Simulation summary

wurtzite beryllia (P6$_3$mc, no. 186), strained +1.8% in shear between [11-20] and [1-100] / HSE06+BSE / binding energy of the lowest direct exciton 0.661 eV / energy of the lowest bright exciton 8.958 eV / refractive index at 589 nm with excitons 1.791 [expt.: unstrained BeO (hexagonal, P63mc): refractive index = 1.719 (293 K); unstrained BeO (wurtzite, P63mc): exciton binding energy = 175 meV]
Ru$_3$NbTi$_2$ (Amm2, no. 38) / GGA-PBEsol / density 9.213 g/cm³ / mean distance to the nearest neighbour 2.532 Å / lattice constant a 4.518 Å / lattice constant b 3.066 Å / lattice constant c 12.80 Å / mean distance from the Ru site to its 12 nearest neighbours 2.801 Å
Cr$_5$W$_4$Nb (P4/mmm, no. 123) / r²SCAN / elastic constant C33 507.0 GPa / elastic constant C44 98.99 GPa / Poisson's ratio (Hill average) 0.304 / longitudinal speed of sound in a polycrystal 5.851 km/s / transverse speed of sound in a polycrystal 3.103 km/s / elastic Debye temperature 430.0 K
InAu$_3$Mg$_4$ (P4/mmm, no. 123) / GGA-PBEsol / volume 18.3 Å³ per atom
GaWP (C2, no. 5) / MACE-MPA-0 (machine-learned potential) / volume 14.3 Å³ per atom
FeN$_3$O$_3$Br (P6$_3$mc, no. 186), at a pressure of 1 GPa / MGGAC (remark: doubtful) / hole mass (harmonic mean over directions) 3.998 m_e
MoHfSnS$_6$ (P3m1, no. 156) / rev-vdW-DF2 / density of states within about 0.2 eV of the Fermi level 0.208 states/eV per atom
In$_3$Sc$_4$N$_7$ (I4/mmm, no. 139), at a pressure of 6 GPa / mBEEF / volume 11.7 Å³ per atom
Cs$_3$Cl$_2$Br (P-6m2, no. 187), uniaxial [0001] strain of +1.6% / GGA-PBEsol / calculated band gap 4.39 eV
NiCoFeMn (I-4m2, no. 119) / GGA-PBEsol / net magnetic moment 0.99 μB per atom [expt.: NiCoFeMn (fcc, Fm-3m): saturation moment per atom = 0.19 μB (as-cast, not at 0 K)]
GeZr3SnO10 (R3m) / SCAN+rVV10 (remark: doubtful: it includes the strain energy of another functional's geometry) / formation energy -2.86 eV per atom
InPt$_5$Co$_4$ (P4/mmm, no. 123) / GGA-PBEsol / volume 13.8 Å³ per atom
CaSc2TiP4 (P2/m) / MACE-MPA-0 (machine-learned potential) / volume 19.0 Å³ per atom
VTaS$_5$ (P-1, no. 2) / PET-OMAD-S (machine-learned potential) / volume 18.4 Å³ per atom
Mg$_2$NbZr$_3$C$_2$ (P3m1, no. 156) / r²SCAN / density of states within about 0.2 eV of the Fermi level 0.780 states/eV per atom
HgCd$_2$S$_2$Te (Cm, no. 8), at a pressure of 1 GPa / HSE / longest distance from Hg to its first shell of neighbours 2.791 Å / change in volume -1.846 %
CuGaBr4 (I-4) / B1WC / volume 29.2 Å³ per atom
Fe6SnSi (P4/mmm) / v2-sregTM / calculated band gap 0.00 eV
CO2 (Pnma), at 3 GPa / HSE06+D3 / calculated band gap 8.60 eV
VTi$_2$CN$_2$ (I4mm, no. 107), at a pressure of 8 GPa / r²SCAN / volume 9.1 Å³ per atom
ordered Ba$_2$Sr$_{0.5}$Ca$_{0.5}$NBi (Cmmm, no. 65) / WC / calculated band gap 0.00 eV
AgYBa$_2$O$_4$ (P4/mmm, no. 123) / HSEsol / calculated band gap 3.18 eV
Pb$_3$Pd$_2$Hf$_3$ (P-62m, no. 189) / r²SCAN / density of states within about 0.2 eV of the Fermi level 0.559 states/eV per atom
Hg$_3$Zr$_2$Hf (I4/mmm, no. 139) / r²SCAN / volume 21.2 Å³ per atom
Al$_4$CuIr$_2$ (R-3m, no. 166) / LAK (remark: doubtful: it includes the strain energy of another functional's geometry) / formation energy -0.80 eV per atom
SiCl$_2$F$_3$I (Cmce, no. 64) / r2SCAN+D4+SOC / mean electron effective mass 1.80 electron masses
IrCu$_2$Mn$_3$Si$_6$ (C2/m, no. 12) / GGA-PBEsol / formation energy -0.24 eV per atom
cadmium silicon phosphide chalcopyrite / r²SCAN / volume 21.2 Å³ per atom
AlIr$_2$Ca$_2$ (Immm, no. 71) / r²SCAN / density of states within about 0.2 eV of the Fermi level 0.391 states/eV per atom
ordered Mo$_{0.5}$W$_{0.5}$S$_{1.75}$Te$_{0.25}$ (P3m1, no. 156) / HSE06+D3(BJ) (remark: doubtful: it includes the strain energy of another functional's geometry) / formation energy -0.89 eV per atom
Pb$_4$CdSe$_5$ (I4/mmm, no. 139), +2% equibiaxial strain in (110), other strain components zero / r²SCAN / hole mass (harmonic mean over directions) 0.237 m_e / energy relative to the unstrained cell 7.922 meV/atom / mean in-plane stress, positive in tension 2.016 GPa
CH$_5$NO$_2$ (Pc, no. 7) / r2SCAN+D3(BJ) (remark: doubtful: two programs disagree under rVV10) / volume 8.4 Å³ per atom